## TlBiS2 in R-3m, at 1 GPa
DFT-r2SCAN results
melting point: 1118 K
lab value: TlBiS2 (R-3m) at ambient pressure: melting point = 740 °C